First-principles data

GGA-PBEsol predicts that Ni12Si3Sb [Im-3m, no. 229] has a magnetization M of 0.00 Bohr magnetons per atom.